Computed values

When Sc substituting for Np in a sheet of NpSeO5 (1 in 4) is calculated with SOGGA, the calculated maximum bandgap in the neighbourhood of the Fermi energy is 0.979 eV and the calculated highest occupied to lowest unoccupied eigenvalue gap is 0.979 eV.

When a bismuth-on-tin substitution (Bi_{Sn}) (site 1 of 2) in ordered Sn0.75Si0.25O2 (Immm) (1 out of 9) is calculated with HSE06 hybrid DFT (remark: doubtful), the calculated maximum bandgap in the neighbourhood of the Fermi energy is 1.343 eV.